First-principles data

B_i migration in nickel in Fm-3m (ferromagnetically ordered) was studied in RPBE (remark: this method missed its lab check on diffusivities), where its migration barrier for 3D diffusion without ZPE correction equals 1.38 eV and its ZPE-corrected migration barrier for 3D diffusion equals 1.35 eV.

gaseous Cr(CO)2 (name: dicarbonylchromium) was studied in G0W0@ωB97X-D3(BJ)//ωB97X-D3(BJ) (remark: not checked against measurements; spin-contaminated), where its binding energy of occupied level 7 counted down from the HOMO, degenerate levels counted once equals 13.7 eV, its binding energy of occupied level 8 counted down from the HOMO, degenerate levels counted once equals 13.7 eV, its binding energy of occupied level 9 counted down from the HOMO, degenerate levels counted once equals 14.4 eV, its binding energy of occupied level 10 counted down from the HOMO, degenerate levels counted once equals 15.5 eV, its binding energy of occupied level 11 counted down from the HOMO, degenerate levels counted once equals 16.0 eV and its binding energy of occupied level 12 counted down from the HOMO, degenerate levels counted once equals 16.7 eV.

Within PBEsol on r2SCAN geometries, vacancy-mediated migration of K in Mo3Al in Pm-3n (replacing molybdenum, with a molybdenum-site vacancy as its partner) (remark: not checked against measurements) is found to have a vacancy–solute binding energy, positive for attraction of 2.51 eV.

Within PBEsol on HSE06 geometries, a K-on-Zn substitution in wurtzite zinc oxide (charge 0, spin 1/2, about Cs symmetry, nucleus: O with 4 Zn at 1.93 to 1.99 Å, 2.85 Å from the atom with the most spin, mean of 2 alike) (remark: another electronic state than HSE06's) is found to have a ¹⁷O A_iso of -0.93 MHz, an anisotropic ¹⁷O hyperfine coupling constant b (A∥ = a + 2b) of -6.76 MHz, a ¹⁷O NQCC of -0.64 MHz and a site spin magnetisation (Voronoi-cell integration) of 0.040 electrons.

Within DFT (r2SCAN), an O atom (bonded to 3 In and 1 Zn; 3.17 Å from the defect) at an O vacancy holding one H (charge -1; as H on metal; the missing O was bonded to 1 In, 1 Ga and 2 Zn; nearest metals Ga at 1.7 Å, Zn at 1.9 Å, Zn at 1.9 Å, In at 2.6 Å and Ga at 3.2 Å) in amorphous phase of In-Ga-Zn-O with 4:2:3 cation stoichiometry (remark: not checked against measurements; a learned potential made the glass; metals trap two of the electrons, and in HSE06 such forms are almost never as stable as charge +1; without the cell's charged background, about 0.2 eV higher per unit of positive charge; with the core hole its sign may differ) is found to have an O 1s XPS binding energy shift (initial-state approximation) referenced to the mean of all O sites in the defect-free film of 0.07 eV and an initial-state chemical shift of the O 1s XPS binding energy from the same atom's defect-free value of -0.08 eV.

the reaction Ti(N(CH3)2)3(Cp)* → Ti(N(CH3)2)2(Cp)* + N(CH3)2* on Si-terminated C54-TiSi2(111) precovered with 3.3 N(CH3)2 per nm² (surface cell area 1.82 nm²) was studied in rev-vdW-DF2, where its d(Ti–N) at the transition state for the bond being cleaved equals 3.07 Å, its absolute value of the transition-state imaginary frequency, frozen slab equals 57 cm⁻¹, its net Bader charge on the adsorbate in the activated complex equals -0.51 e and its ZPE correction to the forward barrier equals 0.01 eV.

A substrate-free layer, 1.68 nm thick, parallel to the (10-10) plane of palladium silicide in P-62m (21 atomic layers thick, terminated on each side by Pd 0.34 Å above the next Si plane before relaxation, current in the [0001] direction at 300 K) was studied in RPBE on rescaled r2SCAN geometries (remark: not checked against measurements), where its width-normalized ballistic conductance at ΔEF = -0.2 eV equals 9.13 G₀/nm, its width-normalized ballistic conductance at ΔEF = -0.1 eV equals 7.46 G₀/nm, its width-normalized ballistic conductance at ΔEF = +0.1 eV equals 7.60 G₀/nm and its width-normalized ballistic conductance at ΔEF = +0.2 eV equals 7.64 G₀/nm.

Within PBEsol on r2SCAN geometries, In migration by the vacancy mechanism in RuAl in Pm-3m (on Ru's site, paired with a vacancy of Ru, rich limits set by the pure elements or spontaneous vacancies, ignoring other compounds) (remark: the same calculation in r2SCAN missed its lab check; an upper bound; diffusion in real samples may be far faster) is found to have a Q with thermal equilibrium vacancies (Ru-rich limit) of 4.07 eV and a Q with thermal equilibrium vacancies (Al-rich limit) of 2.82 eV.